Compound  Space group  Case  Theory  Result
CeMnSi  P4/nmm  Ga-for-Si substitution (Ga_Si), 1-in-8 replacement  r²SCAN  lattice constant a 4.175 Å; lattice constant c 6.406 Å; mean distance from the doped site to its 4 nearest neighbours 2.469 Å; change in volume per atom 0.731 %
FeSi-type RuSi  P213  Te-for-Ru substitution (Te_Ru), 1-in-16 replacement  r²SCAN  lattice constant a 4.752 Å; mean distance from the doped site to its 13 nearest neighbours 2.816 Å; change in volume per atom 2.715 %
Pd4NiIn5  P4/mmm  -  r²SCAN  lattice constant a 3.215 Å; lattice constant c 16.44 Å; density 10.35 g/cm³; mean distance to the nearest neighbour 2.795 Å; shortest distance between two atoms 2.724 Å
PtV2Te6  -  Sb-for-Te substitution (Sb_Te) (next to 1 Pt and 2 V) in a sheet, 1-in-18 replacement  r²SCAN  lattice constant a 3.703 Å; lattice constant b 19.78 Å; height between the outermost atoms 3.784 Å; mean distance from the doped site to its 3 nearest neighbours 2.754 Å; change in area per atom -0.367 %
PdNi6  I4/mmm  -  PBEsol  lattice constant a 2.527 Å; lattice constant c 24.23 Å
Ca2HgBr6  C2/m  -  r2SCAN+D3(BJ)  lattice constant a 14.48 Å; lattice constant b 4.165 Å; lattice constant c 9.586 Å
Ru3CuAl4  P4/mmm  -  r²SCAN  lattice constant a 4.193 Å; lattice constant c 5.994 Å
stannite Cu2ZnSnS4  -  Mo-for-Cu substitution (Mo_Cu), 1-in-8 replacement  r²SCAN  lattice constant a 5.452 Å; lattice constant c 10.92 Å; mean distance from the doped site to its 4 nearest neighbours 2.310 Å; change in volume per atom 2.386 %
NaInSe2  R-3m  Si-for-In substitution (Si_In), 1-in-7 replacement  r²SCAN  lattice constant a 3.960 Å; lattice constant c 20.87 Å; mean distance from the doped site to its 6 nearest neighbours 2.626 Å; change in volume per atom -1.670 %
Y3Tl  R-3m  In-for-Tl substitution (In_Tl), biaxial ε∥ = +0.75% on (111), doping level 1/9  PBEsol  lattice constant a 6.816 Å; lattice constant c 8.253 Å; mean distance from the doped site to its 12 nearest neighbours 3.388 Å; change in volume per atom 0.013 %
In7Sn2  P-31m  -  PBEsol  lattice constant a 5.678 Å; lattice constant c 8.321 Å
1T-PtS2  P-3m1  Co-for-Pt substitution (Co_Pt), Co doping level: 11.1%  r2SCAN+rVV10  lattice constant a 3.539 Å; lattice constant c 4.949 Å; mean distance from the doped site to its 6 nearest neighbours 2.281 Å; change in volume per atom -4.142 %
MgAg2SnSe4  I-42m  Pb-for-Ag substitution (Pb_Ag), 1-in-10 replacement  r²SCAN  lattice constant a 5.965 Å; lattice constant c 12.62 Å; mean distance from the doped site to its 4 nearest neighbours 2.933 Å; change in volume per atom 2.334 %
MnNi3Zn2  P-3m1  -  PBEsol  lattice constant a 4.020 Å; lattice constant c 9.854 Å
Ti3Ta4VC4  P3m1  Hf-for-Ti substitution (Hf_Ti) (site 1 of 3), 1-in-12 replacement  r²SCAN  lattice constant a 3.068 Å; lattice constant c 19.56 Å; mean distance from the doped site to its 3 nearest neighbours 2.250 Å; change in volume per atom 0.735 %
2H-SnS2  -  Si-for-Sn substitution (Si_Sn), Si doping level: 16.7%  r2SCAN+rVV10  lattice constant a 3.599 Å; lattice constant c 5.970 Å; mean distance from the doped site to its 6 nearest neighbours 2.361 Å; change in volume per atom -3.245 %